First-principles data

Task: estimate the ωB97M-V//r2SCAN+rVV10 result for XeF₂ adsorbed on hydroxylated α-quartz SiO₂(0001) with 9.7 geminal OH groups per nm² (0.70 intact molecules per nm²) (remark: the same calculation in r2SCAN+rVV10 missed its lab check).
Answer: E_ads (negative for stable adsorption) -0.36 eV